[rev-vdW-DF2] reaction Ru(EtCp)(dmpd)* + O* → Ru(EtCp)* + CH3C(CH2)CHC(CH2)(CH3)O* on Ru(10-15), dmpd: 2,4-dimethylpentadienyl (remark: this method missed its lab check; the saddle is only one stage's, and another may be higher; a lower path, on which other bonds change too, may exist; the barrier may be far too high, as the path may not begin at the reactant's lowest pose; DFT didn't follow the whole path): activation barrier with respect to the separately adsorbed reactants = 3.38 eV
[rev-vdW-DF2] step MoO2Cl2* + B* → MoO2Cl* + BCl* on Mo(110) with a preadsorbed B coverage of 23.2 nm⁻², periodic surface cell of 1.12 square nanometres (remark: this method missed its lab check on clean surfaces' barriers; the barrier may be far too high, as the path may not begin at the reactant's lowest pose): activation barrier with respect to the separately adsorbed reactants = 2.32 eV